Q: What does r²SCAN give for BaCa2Zn in P4/mmm?
A: The electronic DOS in a window of about ±0.2 eV centered on the Fermi energy is 1.004 states/eV per atom, the average vF is 3.060 10⁵ m/s, the unscreened plasma energy averaged over polarisation directions is 3.388 eV, the unscreened plasma energy in the basal plane is 3.530 eV, the Drude plasma frequency for light polarized along c is 3.083 eV and the direction-averaged ρλ is 20.01 10⁻¹⁶ Ω m².

Task: estimate the rev-vdW-DF2 result for RhAuCuZn in Pmmm, no. 47.
Answer: electronic DOS in a window of about ±0.2 eV centered on the Fermi energy 0.558 states/eV per atom and average vF 4.243 10⁵ m/s

Task: estimate the mBEEF result for Mg6SiAl in P4/mmm (remark: doubtful: the k-mesh, or the interpolation on it, may be too coarse).
Answer: electronic DOS in a window of about ±0.2 eV centered on the Fermi energy 0.379 states/eV per atom

Q: What does vdW-DF give for AuO in P42/mmc?
A: The electronic DOS in a window of about ±0.2 eV centered on the Fermi energy is 0.393 states/eV per atom and the average vF is 3.957 10⁵ m/s.